Calculations on FeTi2Ga2 (P4/mbm) (+1.5% biaxial strain in the (001) plane) with PBEsol+DMFT yield a maximum dynamically screened moment of a d shell in the paramagnetic state of 0.934 μ_B, a max. d-shell μ_inst of 2.029 μ_B and a quasiparticle mass enhancement of 2.084. Calculations on the Sc-Ni-Cd compound ScNi2Cd (Fm-3m, No. 225) with DFT-PBEsol yield an elastic stiffness coefficient c44 of 70.00 GPa and a ν_VRH of 0.374.